compound  space group  method  result
Ga3Pd4YSr2  No. 115  DFT-r2SCAN  average Bader charge of Sr 1.39 e; average Bader charge of Y 1.58 e; average Bader charge of Pd -1.06 e; average Bader charge of Ga -0.05 e
BiPt2La4  No. 63  DFT-r2SCAN  average Bader charge of La 1.38 e; average Bader charge of Pt -1.92 e; average Bader charge of Bi -1.67 e
Rh4PtZn2Ga  P4/mmm  DFT-r2SCAN  average Bader charge of Rh -0.32 e; average Bader charge of Pt -0.41 e; average Bader charge of Zn 0.52 e; average Bader charge of Ga 0.67 e
SnFe4Nb  No. 216  DFT-r2SCAN  average Bader charge of Nb 0.91 e; average Bader charge of Fe -0.19 e; average Bader charge of Sn -0.13 e
La2Cu3Ga5  Ibam  DFT-r2SCAN  average Bader charge of La 1.50 e; average Bader charge of Cu -0.52 e; average Bader charge of Ga -0.29 e
Cu4O(PO4)2  Pnma  r²SCAN+U  average Bader charge of Cu 1.29 e; average Bader charge of P 3.88 e; average Bader charge of O -1.44 e
PdSr6P2N  No. 14  r²SCAN+rVV10  average Bader charge of Sr 1.33 e; average Bader charge of Pd -1.83 e; average Bader charge of P -2.08 e; average Bader charge of N -2.02 e
Al3PtPd2  No. 123  DFT-r2SCAN  average Bader charge of Pd -1.76 e; average Bader charge of Pt -2.29 e; average Bader charge of Al 1.94 e
Yb2CuB2O6  No. 12  DFT-r2SCAN  average Bader charge of Yb 1.91 e; average Bader charge of Cu 0.78 e; average Bader charge of B 2.39 e; average Bader charge of O -1.56 e
YCeO2Te  No. 107  DFT-r2SCAN  average Bader charge of Ce 1.98 e; average Bader charge of Y 2.14 e; average Bader charge of O -1.39 e; average Bader charge of Te -1.34 e
InBa2Se4  No. 11  r²SCAN+rVV10  average Bader charge of Ba 1.46 e; average Bader charge of In 1.03 e; average Bader charge of Se -0.99 e
NbCaF7  No. 11  DFT-r2SCAN  average Bader charge of Ca 1.76 e; average Bader charge of Nb 3.16 e; average Bader charge of F -0.70 e
CsZnF3  P63/mmc  DFT-r2SCAN  average Bader charge of Cs 0.93 e; average Bader charge of Zn 1.46 e; average Bader charge of F -0.80 e
AlPd6Sc  No. 123  DFT-r2SCAN  average Bader charge of Sc 1.66 e; average Bader charge of Pd -0.56 e; average Bader charge of Al 1.69 e
C10H4N2S2  No. 2  r²SCAN+rVV10  average Bader charge of C 0.14 e; average Bader charge of H 0.14 e; average Bader charge of N -1.28 e; average Bader charge of S 0.32 e
As8Se9  R-3m  r²SCAN+rVV10  average Bader charge of As 0.46 e; average Bader charge of Se -0.41 e
In2Pd5Hf  No. 139  DFT-r2SCAN  average Bader charge of Hf 1.84 e; average Bader charge of Pd -0.58 e; average Bader charge of In 0.52 e
Y4Ni3Rh  Pmm2  DFT-r2SCAN  average Bader charge of Y 1.53 e; average Bader charge of Ni -1.43 e; average Bader charge of Rh -1.83 e
Ti9La4Si4O30  No. 12  r²SCAN+U  average Bader charge of La 2.24 e; average Bader charge of Ti 2.26 e; average Bader charge of Si 3.33 e; average Bader charge of O -1.42 e
ScCoGe3  Cmmm  DFT-r2SCAN  average Bader charge of Sc 1.60 e; average Bader charge of Co -0.63 e; average Bader charge of Ge -0.32 e
MgTe  P63/mmc  r²SCAN+rVV10  average Bader charge of Mg 1.65 e; average Bader charge of Te -1.65 e
C12H10CdCl2N2O6  No. 14  r²SCAN+rVV10  average Bader charge of N -1.33 e; average Bader charge of H 0.33 e; average Bader charge of Cd 1.37 e; average Bader charge of C 0.50 e; average Bader charge of O -1.26 e; average Bader charge of Cl -0.22 e
Sn2AgLa5  No. 139  DFT-r2SCAN  average Bader charge of La 0.80 e; average Bader charge of Ag -0.84 e; average Bader charge of Sn -1.59 e
Al2RbBr8  No. 12  r²SCAN+rVV10  average Bader charge of Rb 0.88 e; average Bader charge of Al 2.36 e; average Bader charge of Br -0.70 e
Hf2CuGa3  R-3m  DFT-r2SCAN  average Bader charge of Hf 1.14 e; average Bader charge of Cu -0.62 e; average Bader charge of Ga -0.55 e
Pd7InTe2  I4/mmm  DFT-r2SCAN  average Bader charge of Pd -0.19 e; average Bader charge of In 0.84 e; average Bader charge of Te 0.25 e
BaAcAlS4  P21/m  r²SCAN+rVV10  average Bader charge of Ba 1.54 e; average Bader charge of Al 2.34 e; average Bader charge of Ac 2.09 e; average Bader charge of S -1.49 e
margarosanite (PbCa2Si3O9)  -  DFT-r2SCAN  average Bader charge of Ca 1.65 e; average Bader charge of Pb 1.45 e; average Bader charge of Si 3.31 e; average Bader charge of O -1.63 e
marcasite-type FeSe2  Pnnm  DFT-r2SCAN  average Bader charge of Fe 0.63 e; average Bader charge of Se -0.31 e
CsCrBr3  C2/c  r²SCAN+U+rVV10  average Bader charge of Cs 0.86 e; average Bader charge of Cr 1.26 e; average Bader charge of Br -0.71 e
AuAg5F6  No. 12  DFT-r2SCAN  average Bader charge of Ag 0.73 e; average Bader charge of Au 0.60 e; average Bader charge of F -0.71 e
Al6AuPd5  No. 65  DFT-r2SCAN  average Bader charge of Pd -1.76 e; average Bader charge of Au -2.07 e; average Bader charge of Al 1.82 e